Simulation summary

1. Ca₂P₂Se₆ in R3̄: r2SCAN+rVV10 D_calc 3.82 g/cm^3, energy relative to the most stable decomposition products 47 meV/atom, cohesive energy 3.79 eV/atom
2. CuIn₃Se₅ in C222₁: DFT-HSE06 calculated band gap E_g 0.84 eV; vs measured: CuIn3Se5 (phase not stated): band gap = 1.21 eV (298 K)
3. Ti₃W(203̄) slab in P2₁/m: DFT-r2SCAN work function 3.39 eV
4. F₂O₆S₂Sn(110) slab in P2₁/c: r2SCAN+rVV10 surface formation energy 0.26 J m⁻²
5. Ag2In2TeS3 in C2: AMSET without the carriers' screening of phonons (r2SCAN's bands fitted to HSE06's, with spin-orbit coupling) relative contribution of polar optical phonons to hole scattering in the pure crystal at 600 K 91 %, AMSET p-type PF_best/PF_worst at 600 K and the optimal doping for the best axis 1.1, maximum p-type power factor along the best axis at 600 K from AMSET 6.3 μW/(cm K²), AMSET electrical conductivity at 600 K for a hole concentration of 10¹⁹ cm⁻³ 9 S/cm, AMSET carrier mobility at a p-type doping level of 10¹⁹ cm⁻³ and T = 600 K 6 cm² V⁻¹ s⁻¹
6. In₆O₇Si₂ in P3̄: DFT-r2SCAN total magnetic moment per atom 0.00 μB per atom
7. DyPt8P2 in C2/m: DFT-r2SCAN D_calc 16.64 g/cm^3, energy relative to the most stable decomposition products -5 meV/atom, DOS at E_F 0.40 per eV per atom
8. As₂CuGa₃Te₂ in P4̄m2: r2SCAN+rVV10 ΔE_f -0.36 eV/atom